Simulation summary

polar o-phase (Pca21) ZrO2 (111) film with 5 layers of metal ions and vacuum on both sides, polar direction c, strained -1.5% along both in-plane directions, no surface passivation | r²SCAN+rVV10 (remark: not checked against measurements; includes the effect of the field from its faces' net charge; it may have no barrier to the lower form; only metastable) | energy relative to the most stable structure found for this film 30 meV per cation